Relaxed structures from a DFT study of N on Si's site at the Si core of the basal 90° Shockley partial in SiC (P63mc)

They can include metastable forms and reference structures, such as a clean host or a free molecule. Learned potentials proposed many of the starting structures, and made any amorphous part.

The defect in the dipole's cell (C448NSi447, charge +1), relaxed in r2SCAN:
896
Lattice="19.5527 -20.1928 -1.5565 17.7566 20.1928 1.5522 0 0 12.3107" pbc="T T T"
Si 8.971 -2.386 -0.185
C 8.886 -5.505 -0.065
C 17.57 -17.961 -0.026
Si 19.368 -17.341 -0.017
C 19.452 -15.449 -0.017
Si 15.954 -14.779 -0.021
Si 21.244 -14.826 -0.015
C 15.976 -12.897 -0.018
C 21.282 -12.924 -0.014
Si 14.211 -12.269 -0.023
Si 19.512 -12.289 -0.015
Si 24.853 -12.315 -0.018
C 14.205 -10.399 -0.02
C 19.519 -10.398 -0.013
C 24.863 -10.404 -0.011
Si 12.43 -9.786 -0.022
Si 17.741 -9.766 -0.015
Si 23.08 -9.764 -0.01
Si 28.43 -9.762 -0.011
C 12.41 -7.915 -0.023
C 17.717 -7.875 -0.011
C 23.068 -7.855 -0.004
C 28.434 -7.83 -0.001
Si 8.881 -7.353 -0.038
Si 14.169 -7.28 -0.015
Si 19.486 -7.245 -0.007
Si 24.848 -7.215 -0.002
Si 30.22 -7.191 -0.002
C 14.128 -5.404 -0.008
C 19.433 -5.356 -0.001
C 24.815 -5.307 0.004
C 30.233 -5.258 0.005
Si 10.641 -4.886 -0.02
Si 5.403 -4.814 -0.022
Si 15.873 -4.748 -0.003
Si 21.197 -4.716 0
Si 32.058 -4.672 -0.003
Si 26.598 -4.649 0.018
C 10.65 -3.055 -0.007
C 5.483 -2.928 -0.019
C 15.775 -2.857 0.007
C 21.09 -2.82 0.002
C 32.125 -2.765 -0.007
C 26.532 -2.733 0.043
Si 13.99 -2.253 0.007
Si 3.782 -2.24 0.01
Si 19.272 -2.205 0.005
Si 24.668 -2.157 0.018
Si 30.326 -2.075 0.019
C 13.792 -0.366 0.032
C 19.082 -0.319 0.009
C 24.459 -0.267 0.02
C 35.995 -0.299 -0.01
C 4.047 -0.348 0.07
C 30.654 -0.263 0.083
Si 5.928 0.241 0.122
Si 11.995 0.229 0.074
Si 27.785 0.527 0.104
Si 9.407 0.204 1.204
C 8.067 -3.029 1.362
C 8.972 2.095 1.414
C 20.226 -17.98 1.527
C 22.118 -15.468 1.527
C 16.809 -15.427 1.518
Si 23.92 -14.855 1.521
Si 18.589 -14.805 1.522
C 13.331 -12.874 1.517
C 18.624 -12.912 1.524
C 23.953 -12.943 1.523
Si 16.86 -12.276 1.522
Si 22.178 -12.301 1.525
C 11.549 -10.41 1.515
C 16.86 -10.396 1.524
C 22.187 -10.401 1.529
C 27.538 -10.41 1.527
Si 9.773 -9.807 1.516
Si 15.085 -9.772 1.521
Si 20.406 -9.767 1.528
Si 25.757 -9.763 1.529
C 9.763 -7.943 1.507
C 15.061 -7.891 1.523
C 20.386 -7.867 1.532
C 25.752 -7.841 1.537
Si 11.527 -7.322 1.522
Si 16.822 -7.256 1.528
Si 22.16 -7.237 1.535
Si 27.536 -7.193 1.541
C 6.252 -5.458 1.514
C 11.506 -5.462 1.528
C 16.771 -5.372 1.535
C 22.111 -5.341 1.541
Si 8.025 -4.877 1.456
Si 13.24 -4.785 1.53
Si 18.525 -4.729 1.538
Si 23.883 -4.696 1.544
Si 29.324 -4.613 1.549
C 2.877 -2.872 1.541
C 13.167 -2.895 1.545
C 18.416 -2.836 1.543
C 23.78 -2.797 1.548
Si 6.367 -2.36 1.526
Si 11.395 -2.31 1.528
Si 16.613 -2.218 1.548
Si 21.946 -2.192 1.545
Si 33.089 -2.161 1.524
C 1.334 -0.317 1.548
C 21.744 -0.306 1.538
C 33.336 -0.267 1.489
Si 19.927 0.322 1.544
Si 35.15 0.342 1.518
Si 30.189 0.547 1.545
C 3.35 2.192 1.549
C 19.754 2.213 1.547
C 30.124 2.364 1.542
Si 5.182 2.794 1.544
Si 10.758 2.757 1.518
Si 21.5 2.853 1.547
Si 31.905 2.943 1.528
C 5.249 4.694 1.535
C 10.692 4.66 1.534
C 16.077 4.712 1.546
C 21.415 4.737 1.545
C 26.693 4.816 1.542
C 31.937 4.807 1.528
Si 7.058 5.305 1.51
Si 12.475 5.317 1.543
Si 17.847 5.353 1.545
Si 23.165 5.385 1.545
Si 28.448 5.441 1.512
C 7.078 7.227 1.529
C 12.446 7.229 1.544
C 17.803 7.249 1.544
C 23.129 7.267 1.541
C 28.437 7.308 1.519
Si 10.656 7.855 1.541
Si 16.016 7.872 1.545
Si 21.349 7.88 1.542
Si 26.66 7.91 1.533
C 10.656 9.776 1.547
C 16.005 9.768 1.546
C 21.331 9.758 1.541
C 26.648 9.77 1.53
Si 14.227 10.409 1.547
Si 19.559 10.393 1.544
Si 24.869 10.379 1.536
C 24.865 12.246 1.533
C 14.242 12.32 1.55
C 19.568 12.285 1.545
Si 16.033 12.935 1.549
Si 21.344 12.896 1.541
C 21.383 14.779 1.543
C 27.524 -5.27 1.555
C 29.319 -2.657 1.56
Si 27.431 -2.113 1.602
C 11.158 -0.42 1.595
C 16.406 -0.332 1.564
Si 3.146 0.3 1.566
Si 14.58 0.285 1.587
Si 25.249 0.399 1.582
C 14.394 2.178 1.554
C 25.024 2.268 1.56
Si 16.167 2.821 1.55
Si 26.727 2.961 1.582
C 16.081 14.832 1.551
Si 17.88 15.451 1.55
C 17.987 17.349 1.555
Si 16.238 17.999 1.553
C 27.21 -0.209 1.706
C 6.741 -0.524 1.759
C 8.274 -0.527 2.471
Si 8.804 -2.358 2.906
Si 8.88 -7.34 3.042
C 8.875 -5.48 3.018
Si 10.615 -4.83 3.049
Si 7.944 2.717 2.973
C 7.956 4.641 3.028
C 17.575 -17.962 3.056
Si 19.369 -17.34 3.064
C 19.453 -15.448 3.062
Si 15.953 -14.777 3.057
Si 21.243 -14.825 3.064
C 15.977 -12.895 3.06
C 21.282 -12.924 3.064
Si 14.212 -12.267 3.058
Si 19.512 -12.289 3.064
Si 24.854 -12.317 3.06
C 14.207 -10.399 3.06
C 19.518 -10.398 3.067
C 24.864 -10.405 3.068
Si 12.432 -9.79 3.055
Si 17.741 -9.765 3.065
Si 23.08 -9.766 3.069
Si 28.43 -9.761 3.069
C 12.416 -7.924 3.054
C 17.716 -7.874 3.068
C 23.066 -7.857 3.074
C 28.433 -7.829 3.079
Si 14.171 -7.281 3.061
Si 19.485 -7.246 3.072
Si 24.846 -7.217 3.077
Si 30.22 -7.193 3.077
C 14.132 -5.405 3.065
C 19.431 -5.356 3.078
C 24.809 -5.312 3.085
C 30.234 -5.261 3.084
Si 5.403 -4.82 3.064
Si 15.873 -4.746 3.074
Si 21.195 -4.717 3.08
Si 26.59 -4.653 3.099
Si 32.063 -4.682 3.075
C 5.488 -2.942 3.073
C 10.572 -2.936 3.058
C 15.773 -2.852 3.084
C 21.084 -2.822 3.084
C 32.134 -2.78 3.072
C 26.506 -2.741 3.122
Si 3.776 -2.25 3.08
Si 13.981 -2.247 3.089
Si 19.268 -2.204 3.083
Si 24.643 -2.164 3.094
Si 30.351 -2.098 3.077
C 3.964 -0.352 3.11
C 13.708 -0.365 3.144
C 19.07 -0.318 3.079
C 24.388 -0.28 3.077
C 35.986 -0.298 3.071
C 30.776 -0.228 3.059
Si 5.762 0.238 3.147
Si 0.495 0.322 3.09
Si 17.264 0.31 3.09
Si 22.561 0.343 3.077
Si 32.572 0.375 3.051
C 6.067 2.129 3.067
C 11.67 2.121 3.089
C 17.087 2.203 3.086
C 22.39 2.231 3.084
C 32.715 2.266 3.062
C 27.559 2.394 3.14
Si 2.486 2.829 3.089
Si 13.462 2.783 3.093
Si 18.843 2.839 3.083
Si 24.12 2.886 3.096
Si 34.495 2.879 3.069
Si 29.291 3.028 3.086
C 13.384 4.682 3.084
C 18.754 4.725 3.082
C 24.058 4.765 3.083
C 29.312 4.865 3.061
Si 9.762 5.279 3.068
Si 15.165 5.336 3.086
Si 20.513 5.366 3.081
Si 25.801 5.43 3.082
Si 31.081 5.452 3.068
C 9.76 7.209 3.078
C 15.126 7.24 3.085
C 20.47 7.255 3.08
C 25.78 7.297 3.073
Si 7.978 7.86 3.072
Si 13.335 7.864 3.085
Si 18.688 7.876 3.082
Si 24.002 7.895 3.076
Si 29.314 7.921 3.064
C 13.33 9.773 3.086
C 18.673 9.763 3.082
C 23.986 9.762 3.075
Si 11.55 10.424 3.086
Si 16.898 10.401 3.084
Si 22.212 10.385 3.079
C 16.913 12.301 3.086
C 22.215 12.266 3.079
C 11.559 12.354 3.092
Si 18.695 12.918 3.085
Si 23.987 12.866 3.071
Si 13.357 12.961 3.088
C 18.744 14.809 3.087
C 13.393 14.865 3.09
Si 20.531 15.426 3.084
Si 15.206 15.474 3.09
C 15.303 17.376 3.091
Si 18.9 17.979 3.094
Si 11.826 0.221 3.19
Si 27.777 0.565 3.412
Si 8.338 0.212 4.294
C 8.053 -3.007 4.496
Si 29.913 0.548 4.472
C 8.798 2.08 4.504
C 20.225 -17.979 4.603
Si 22.036 -17.362 4.609
C 22.118 -15.467 4.602
C 16.806 -15.432 4.595
Si 23.92 -14.853 4.597
Si 18.587 -14.808 4.601
C 13.325 -12.88 4.594
C 18.623 -12.913 4.602
C 23.952 -12.942 4.599
Si 16.859 -12.277 4.6
Si 22.178 -12.3 4.603
C 11.55 -10.404 4.593
C 16.859 -10.396 4.603
C 22.188 -10.4 4.608
C 27.537 -10.411 4.604
Si 9.772 -9.805 4.59
Si 15.084 -9.77 4.599
Si 20.406 -9.765 4.607
Si 25.757 -9.761 4.608
C 9.763 -7.944 4.58
C 15.06 -7.888 4.602
C 20.387 -7.866 4.611
C 25.754 -7.838 4.616
Si 11.526 -7.32 4.585
Si 16.822 -7.255 4.607
Si 22.162 -7.233 4.614
Si 27.536 -7.188 4.623
C 6.252 -5.464 4.596
C 11.505 -5.456 4.581
C 16.77 -5.37 4.613
C 22.114 -5.337 4.621
C 27.521 -5.255 4.639
Si 8.016 -4.868 4.555
Si 13.246 -4.796 4.604
Si 18.524 -4.728 4.617
Si 23.887 -4.69 4.628
Si 29.319 -4.602 4.621
C 2.878 -2.866 4.621
C 13.182 -2.916 4.617
C 18.416 -2.834 4.624
C 23.784 -2.79 4.638
C 29.307 -2.623 4.622
Si 11.414 -2.363 4.628
Si 6.371 -2.301 4.609
Si 16.616 -2.217 4.624
Si 21.939 -2.184 4.627
Si 33.1 -2.172 4.606
C 1.343 -0.317 4.642
C 16.421 -0.33 4.631
C 21.7 -0.302 4.606
C 33.344 -0.278 4.603
Si 14.606 0.288 4.645
Si 19.902 0.323 4.617
Si 35.152 0.342 4.612
C 3.363 2.186 4.633
C 14.41 2.181 4.627
C 19.74 2.215 4.622
C 24.977 2.268 4.643
C 30.132 2.388 4.594
Si 10.689 2.684 4.602
Si 5.201 2.779 4.628
Si 16.175 2.824 4.626
Si 21.483 2.857 4.62
Si 31.892 2.941 4.601
C 10.659 4.62 4.613
C 5.256 4.684 4.616
C 16.083 4.713 4.623
C 21.409 4.741 4.619
C 26.672 4.835 4.631
C 31.94 4.811 4.603
Si 7.065 5.291 4.59
Si 12.458 5.297 4.62
Si 17.851 5.354 4.623
Si 23.157 5.399 4.614
Si 28.429 5.465 4.607
C 7.08 7.219 4.607
C 12.438 7.218 4.621
C 17.805 7.249 4.622
C 23.125 7.276 4.613
C 28.429 7.325 4.606
Si 10.654 7.856 4.618
Si 16.018 7.871 4.622
Si 21.347 7.883 4.618
Si 26.653 7.916 4.611
C 10.656 9.777 4.623
C 16.006 9.768 4.623
C 21.329 9.761 4.618
C 26.643 9.774 4.607
Si 14.228 10.41 4.624
Si 19.557 10.394 4.621
Si 24.867 10.383 4.612
C 14.243 12.319 4.626
C 19.567 12.285 4.623
C 24.864 12.253 4.609
Si 16.034 12.934 4.625
Si 21.342 12.896 4.619
C 16.082 14.83 4.627
C 21.381 14.777 4.621
Si 17.881 15.452 4.627
C 17.987 17.351 4.632
Si 16.236 17.997 4.628
Si 27.359 -2.074 4.683
C 6.59 -0.405 4.688
Si 3.171 0.296 4.667
Si 25.109 0.368 4.655
Si 26.678 2.98 4.663
C 11.029 -0.533 4.839
C 26.882 -0.233 4.819
C 9.484 -0.554 5.514
Si 8.972 -2.386 5.971
C 30.626 -0.213 6.048
C 17.572 -17.964 6.132
Si 19.368 -17.343 6.141
C 19.452 -15.45 6.14
Si 15.944 -14.787 6.131
Si 21.243 -14.826 6.142
C 15.972 -12.901 6.135
C 21.282 -12.925 6.142
Si 14.21 -12.267 6.133
Si 19.512 -12.289 6.142
Si 24.853 -12.315 6.138
C 14.204 -10.397 6.136
C 19.518 -10.398 6.144
C 24.863 -10.403 6.146
Si 12.429 -9.785 6.133
Si 17.741 -9.766 6.143
Si 23.082 -9.762 6.147
Si 28.431 -9.764 6.145
C 12.41 -7.913 6.133
C 17.717 -7.874 6.146
Si 8.88 -7.353 6.117
Si 14.169 -7.279 6.141
Si 19.486 -7.244 6.15
Si 30.225 -7.199 6.146
C 8.886 -5.504 6.091
C 14.128 -5.403 6.148
C 30.245 -5.276 6.146
Si 10.641 -4.886 6.136
Si 5.402 -4.814 6.134
Si 32.065 -4.681 6.147
C 10.651 -3.055 6.148
C 5.482 -2.927 6.137
C 32.14 -2.774 6.14
Si 30.355 -2.103 6.138
Si 32.477 0.381 6.113
C 11.697 2.122 6.145
C 32.702 2.261 6.131
Si 7.955 2.721 6.092
Si 34.485 2.872 6.145
Si 29.269 2.977 6.136
C 7.96 4.643 6.127
C 29.296 4.84 6.139
Si 9.763 5.282 6.147
Si 31.067 5.44 6.141
Si 7.979 7.86 6.149
Si 29.313 7.931 6.144
C 23.071 -7.851 6.152
C 28.437 -7.833 6.154
Si 24.853 -7.208 6.156
C 19.432 -5.354 6.156
C 24.822 -5.294 6.167
Si 15.873 -4.747 6.153
Si 21.195 -4.713 6.16
Si 26.609 -4.625 6.198
C 15.777 -2.855 6.163
C 21.083 -2.816 6.168
Si 13.991 -2.253 6.163
Si 3.781 -2.24 6.166
Si 19.267 -2.2 6.166
Si 24.635 -2.13 6.194
C 13.795 -0.365 6.189
C 4.046 -0.348 6.226
C 19.072 -0.314 6.172
C 24.236 -0.274 6.152
C 35.978 -0.3 6.156
Si 11.997 0.229 6.23
Si 0.482 0.323 6.169
Si 17.255 0.31 6.177
Si 22.496 0.343 6.157
C 6.098 2.138 6.184
C 17.084 2.203 6.169
C 22.36 2.238 6.16
C 27.524 2.367 6.205
Si 13.475 2.795 6.157
Si 18.842 2.837 6.166
Si 24.075 2.929 6.157
C 13.39 4.689 6.159
C 18.755 4.725 6.163
C 24.039 4.796 6.152
Si 15.168 5.339 6.161
Si 20.515 5.367 6.162
Si 25.786 5.449 6.162
C 9.761 7.211 6.155
C 15.128 7.242 6.161
C 20.472 7.256 6.159
C 25.774 7.312 6.153
Si 13.337 7.863 6.159
Si 18.689 7.876 6.161
Si 23.997 7.899 6.154
C 13.332 9.772 6.161
C 18.672 9.764 6.161
C 23.983 9.766 6.152
Si 11.552 10.421 6.162
Si 16.897 10.401 6.162
Si 22.21 10.387 6.157
C 11.563 12.346 6.166
C 16.912 12.301 6.165
C 22.213 12.267 6.157
Si 18.694 12.919 6.163
Si 23.987 12.864 6.151
Si 13.359 12.957 6.166
C 18.743 14.81 6.165
C 13.398 14.861 6.167
Si 20.531 15.429 6.163
Si 15.209 15.471 6.166
C 15.309 17.37 6.166
Si 18.899 17.98 6.175
C 26.554 -2.686 6.258
Si 5.928 0.241 6.278
Si 27.178 0.555 6.519
Si 9.408 0.204 7.359
C 8.067 -3.029 7.518
Si 8.025 -4.878 7.611
Si 29.942 0.442 7.618
Si 25.103 0.533 7.584
C 8.972 2.095 7.57
C 30.099 2.326 7.641
C 20.225 -17.981 7.684
C 22.118 -15.469 7.683
C 16.805 -15.431 7.67
Si 23.92 -14.855 7.677
Si 18.585 -14.807 7.677
C 13.33 -12.878 7.671
C 18.622 -12.913 7.679
C 23.953 -12.943 7.678
Si 16.856 -12.283 7.677
Si 22.178 -12.299 7.681
C 11.55 -10.407 7.673
C 16.858 -10.4 7.68
C 22.189 -10.399 7.684
C 27.539 -10.411 7.682
Si 9.772 -9.805 7.672
Si 15.084 -9.773 7.677
Si 20.407 -9.765 7.684
Si 25.759 -9.76 7.685
C 9.763 -7.942 7.663
C 15.061 -7.891 7.679
C 20.388 -7.865 7.688
C 25.759 -7.836 7.692
Si 11.527 -7.322 7.678
Si 16.822 -7.255 7.685
Si 22.164 -7.231 7.691
Si 27.545 -7.191 7.696
C 6.252 -5.458 7.67
C 11.507 -5.462 7.684
C 16.77 -5.371 7.691
C 22.115 -5.335 7.698
C 27.552 -5.266 7.709
Si 13.24 -4.785 7.686
Si 18.524 -4.727 7.695
Si 23.887 -4.684 7.705
Si 29.376 -4.64 7.704
C 2.876 -2.871 7.697
C 13.168 -2.895 7.7
C 18.415 -2.833 7.704
C 23.779 -2.787 7.719
C 29.447 -2.731 7.716
Si 6.367 -2.36 7.681
Si 11.395 -2.31 7.683
Si 16.613 -2.216 7.706
Si 21.943 -2.181 7.711
Si 33.083 -2.162 7.688
C 1.331 -0.318 7.705
C 16.409 -0.33 7.726
C 21.72 -0.297 7.721
C 33.284 -0.27 7.677
Si 3.144 0.3 7.722
Si 14.582 0.286 7.746
Si 19.915 0.325 7.717
Si 35.123 0.341 7.688
C 3.35 2.192 7.705
C 14.395 2.179 7.711
C 19.745 2.216 7.708
C 24.924 2.384 7.706
Si 5.182 2.794 7.699
Si 10.758 2.757 7.673
Si 16.169 2.821 7.708
Si 21.488 2.859 7.706
Si 31.868 2.915 7.664
Si 26.665 3.009 7.727
C 5.249 4.694 7.691
C 10.693 4.661 7.689
C 16.079 4.712 7.702
C 21.412 4.742 7.704
C 31.927 4.793 7.676
C 26.67 4.858 7.706
Si 7.058 5.305 7.665
Si 12.475 5.317 7.698
Si 17.85 5.353 7.702
Si 23.158 5.399 7.704
Si 28.426 5.479 7.672
C 7.078 7.227 7.685
C 12.447 7.229 7.699
C 17.805 7.249 7.7
C 23.127 7.277 7.698
C 28.428 7.335 7.68
Si 10.657 7.855 7.696
Si 16.017 7.871 7.701
Si 21.347 7.883 7.699
Si 26.652 7.922 7.69
C 10.658 9.776 7.701
C 16.006 9.768 7.702
C 21.329 9.761 7.697
C 26.643 9.779 7.686
Si 14.227 10.408 7.703
Si 19.557 10.395 7.699
Si 24.865 10.382 7.691
C 24.863 12.249 7.688
C 14.242 12.32 7.706
C 19.567 12.286 7.701
Si 16.032 12.935 7.705
Si 21.343 12.897 7.697
C 16.08 14.831 7.707
C 21.382 14.779 7.698
Si 17.879 15.452 7.706
C 17.984 17.35 7.711
Si 16.232 17.997 7.709
Si 27.657 -2.084 7.759
C 11.159 -0.42 7.751
C 28.188 -0.221 7.85
C 6.741 -0.524 7.914
C 8.275 -0.527 8.626
Si 8.805 -2.358 9.061
Si 7.944 2.718 9.128
C 17.569 -17.96 9.21
Si 19.365 -17.34 9.219
C 19.451 -15.449 9.216
Si 15.939 -14.798 9.207
Si 21.242 -14.825 9.219
C 15.969 -12.909 9.214
C 21.281 -12.924 9.219
Si 14.21 -12.271 9.211
Si 19.511 -12.289 9.218
Si 24.855 -12.317 9.215
C 14.207 -10.402 9.215
C 19.518 -10.398 9.221
C 24.865 -10.404 9.222
Si 12.432 -9.791 9.212
Si 17.741 -9.767 9.219
Si 23.083 -9.762 9.224
Si 28.431 -9.763 9.223
C 12.417 -7.924 9.211
C 17.717 -7.875 9.223
C 23.073 -7.85 9.229
C 28.438 -7.833 9.234
Si 8.88 -7.34 9.198
Si 14.171 -7.281 9.216
Si 19.486 -7.245 9.227
Si 24.855 -7.207 9.231
Si 30.227 -7.2 9.238
C 8.875 -5.48 9.174
C 14.131 -5.405 9.221
C 19.432 -5.355 9.233
C 24.829 -5.294 9.236
Si 5.403 -4.82 9.22
Si 10.615 -4.83 9.204
Si 15.872 -4.746 9.23
Si 21.196 -4.714 9.237
Si 32.06 -4.667 9.235
Si 26.619 -4.628 9.236
C 5.488 -2.942 9.228
C 10.572 -2.936 9.213
C 15.771 -2.853 9.241
C 21.084 -2.819 9.246
C 26.582 -2.688 9.238
C 32.135 -2.748 9.241
Si 3.776 -2.25 9.235
Si 13.98 -2.247 9.245
Si 19.27 -2.203 9.245
Si 24.698 -2.13 9.221
C 35.977 -0.298 9.229
C 24.485 -0.24 9.206
Si 0.49 0.322 9.246
Si 22.605 0.355 9.236
Si 32.495 0.402 9.237
C 6.068 2.129 9.223
C 11.67 2.121 9.245
C 17.09 2.203 9.247
C 32.717 2.269 9.197
Si 2.485 2.828 9.246
Si 13.463 2.783 9.249
Si 18.847 2.839 9.246
Si 34.49 2.877 9.218
Si 29.287 3.034 9.156
C 7.957 4.641 9.183
C 13.385 4.682 9.239
C 18.756 4.726 9.243
C 29.304 4.873 9.2
Si 9.762 5.279 9.223
Si 15.165 5.336 9.242
Si 20.515 5.367 9.243
Si 25.794 5.449 9.247
Si 31.072 5.444 9.211
C 9.76 7.209 9.233
C 15.126 7.24 9.24
C 20.472 7.256 9.239
C 25.778 7.311 9.236
Si 7.979 7.86 9.228
Si 13.336 7.863 9.24
Si 18.689 7.876 9.239
Si 23.999 7.899 9.238
Si 29.315 7.926 9.222
C 13.331 9.773 9.242
C 18.672 9.764 9.239
C 23.984 9.765 9.232
Si 11.551 10.423 9.241
Si 16.897 10.401 9.24
Si 22.211 10.387 9.235
C 16.912 12.302 9.243
C 22.214 12.267 9.235
C 11.561 12.351 9.247
Si 18.694 12.919 9.241
Si 23.987 12.867 9.227
Si 13.357 12.963 9.246
C 18.742 14.81 9.243
C 13.392 14.87 9.249
Si 20.53 15.426 9.24
Si 15.205 15.476 9.246
C 15.299 17.378 9.248
C 30.248 -5.28 9.25
Si 30.362 -2.036 9.287
C 3.965 -0.352 9.264
C 13.708 -0.365 9.301
C 19.079 -0.317 9.254
C 30.671 -0.08 9.266
Si 5.762 0.238 9.301
Si 11.826 0.221 9.346
Si 17.268 0.31 9.257
C 22.386 2.238 9.25
C 27.542 2.406 9.253
Si 24.098 2.926 9.26
C 24.049 4.794 9.255
Si 18.897 17.979 9.25
Si 28.032 0.644 9.49
N 29.718 0.82 10.057
Si 8.338 0.212 10.449
C 30.097 2.224 10.612
C 16.801 -15.433 10.749
C 13.329 -12.89 10.748
Si 9.774 -9.808 10.747
C 9.764 -7.946 10.736
Si 11.526 -7.32 10.741
C 11.505 -5.457 10.737
Si 8.017 -4.868 10.71
C 8.053 -3.007 10.651
C 8.798 2.08 10.659
Si 31.865 2.884 10.716
C 31.913 4.771 10.748
Si 7.065 5.292 10.745
C 20.225 -17.979 10.757
Si 22.036 -17.361 10.763
C 22.118 -15.467 10.756
Si 23.92 -14.853 10.752
Si 18.584 -14.808 10.753
C 18.621 -12.914 10.756
C 23.952 -12.942 10.753
Si 16.857 -12.281 10.753
Si 22.178 -12.3 10.757
C 11.552 -10.41 10.75
C 16.858 -10.399 10.756
C 22.188 -10.4 10.761
C 27.538 -10.411 10.759
Si 15.084 -9.771 10.754
Si 20.407 -9.765 10.761
Si 25.758 -9.761 10.762
C 15.06 -7.889 10.757
C 20.389 -7.864 10.765
C 25.756 -7.838 10.769
Si 16.822 -7.256 10.761
Si 22.165 -7.231 10.768
Si 27.539 -7.188 10.771
C 6.253 -5.465 10.752
C 16.77 -5.371 10.768
C 22.121 -5.333 10.773
C 27.529 -5.257 10.782
Si 13.246 -4.796 10.76
Si 18.524 -4.729 10.772
Si 23.896 -4.682 10.773
Si 29.33 -4.603 10.777
C 2.879 -2.866 10.776
C 13.181 -2.917 10.772
C 18.414 -2.837 10.78
C 23.812 -2.775 10.77
C 29.323 -2.632 10.792
Si 11.414 -2.363 10.784
Si 6.371 -2.3 10.764
Si 16.614 -2.218 10.78
Si 21.964 -2.187 10.776
Si 33.095 -2.154 10.772
Si 27.429 -2.092 10.814
C 6.59 -0.405 10.843
C 1.347 -0.317 10.793
C 16.419 -0.332 10.789
C 21.778 -0.301 10.781
C 33.334 -0.264 10.758
Si 3.172 0.296 10.82
Si 14.605 0.287 10.802
Si 19.939 0.324 10.785
Si 35.143 0.344 10.77
Si 25.266 0.401 10.781
C 3.364 2.186 10.788
C 14.41 2.181 10.783
C 19.754 2.214 10.786
C 25.016 2.278 10.786
Si 10.689 2.684 10.757
Si 5.202 2.779 10.783
Si 16.175 2.824 10.783
Si 21.498 2.854 10.789
Si 26.712 2.986 10.789
C 10.659 4.62 10.768
C 5.256 4.684 10.771
C 16.082 4.714 10.78
C 21.415 4.739 10.784
C 26.686 4.836 10.787
Si 12.458 5.297 10.775
Si 17.851 5.354 10.78
Si 23.161 5.398 10.789
Si 28.443 5.455 10.754
C 7.081 7.22 10.762
C 12.439 7.218 10.776
C 17.805 7.25 10.778
C 23.126 7.275 10.78
C 28.434 7.318 10.764
Si 10.655 7.856 10.774
Si 16.017 7.872 10.778
Si 21.347 7.883 10.778
Si 26.657 7.915 10.771
C 10.658 9.777 10.779
C 16.006 9.769 10.779
C 21.33 9.761 10.775
C 26.645 9.773 10.765
Si 14.227 10.411 10.78
Si 19.557 10.394 10.777
Si 24.869 10.382 10.769
C 14.242 12.322 10.783
C 19.567 12.285 10.778
C 24.865 12.252 10.765
Si 16.033 12.936 10.782
Si 21.343 12.896 10.775
C 16.08 14.834 10.784
C 21.381 14.777 10.777
Si 17.879 15.453 10.783
C 17.984 17.353 10.789
Si 16.232 17.999 10.787
C 27.124 -0.211 10.864
C 11.028 -0.533 10.994
C 9.483 -0.555 11.67
Si 7.955 2.721 12.247
Si 29.334 2.915 12.247
Si 0.49 0.323 12.32
Si 17.259 0.309 12.329
Si 22.608 0.344 12.326
Si 32.463 0.394 12.254
C 6.098 2.138 12.339
C 11.696 2.122 12.3
C 17.087 2.202 12.324
C 22.406 2.23 12.325
C 27.588 2.344 12.337
C 32.681 2.27 12.283
Si 13.474 2.795 12.312
Si 18.846 2.836 12.322
Si 24.135 2.886 12.327
Si 34.478 2.874 12.296
C 7.96 4.644 12.283
C 13.389 4.689 12.315
C 18.755 4.724 12.319
C 24.062 4.764 12.322
C 29.327 4.791 12.27
Si 9.763 5.282 12.302
Si 15.167 5.339 12.316
Si 20.514 5.365 12.319
Si 25.802 5.434 12.321
Si 31.079 5.429 12.289
C 9.761 7.211 12.311
C 15.127 7.242 12.316
C 20.47 7.254 12.316
C 25.778 7.3 12.311
Si 7.979 7.86 12.305
Si 13.336 7.863 12.314
Si 18.688 7.876 12.317
Si 24.001 7.896 12.314
Si 29.318 7.923 12.299
C 13.331 9.772 12.317
C 18.673 9.764 12.316
C 23.986 9.763 12.309
Si 11.552 10.422 12.321
Si 16.897 10.401 12.318
Si 22.212 10.386 12.313
C 11.563 12.347 12.329
C 16.912 12.302 12.32
C 22.215 12.266 12.312
Si 18.695 12.919 12.318
Si 23.989 12.863 12.306
Si 13.357 12.963 12.323
C 18.743 14.81 12.32
C 13.394 14.87 12.326
Si 20.531 15.429 12.318
Si 15.206 15.477 12.325
C 15.305 17.377 12.328
Si 18.9 17.98 12.33
